Simulation summary

- PbSb2O3S3 in Cm, neutral Pb_Sb, vs. pure elements, 27 atoms/cell: MACE-MPA-0 (machine-learned potential) formation energy E_f 1.56 eV
- TiWAl4 in Amm2: SevenNet-l3i5 (machine-learned potential) atomic volume 15.4 Å3/atom
- TiPBr in P3m1: r2SCAN+D3(BJ)-ATM (remark: doubtful) effective mass of electrons 1.15 m_0
- TiBiRu2O6 in R3: MACE-MPA-0 (machine-learned potential) (remark: doubtful: the cell and its end members may not have kept one structure) ΔE_mix vs. R3c BiRuO3 and R3c TiRuO3 56.12 meV per atom
- WRe3B8 in Cm, neutral V_B (site 4 of 4), supercell size: 24 atoms: PBEsol average outward displacement of the defect's nearest neighbors 0.041 Å, max. displacement of host atoms 0.073 Å
- ZrSi2 in Fddd, Ga substituting for Si, 1 in 24: PET-OMat-S (machine-learned potential) substitution energy 0.39 eV
- Al4AsP3O16 in I-4: PBE+D3 atomic volume 15.0 Å3/atom
- TaGe2Sb in R3m, (11-20) surface, 5.5 Å film: PBEsol average nearest-neighbour interatomic distance 2.639 Å, vertical distance between the film's topmost and bottommost nuclei 4.469 Å, shortest interatomic distance 2.531 Å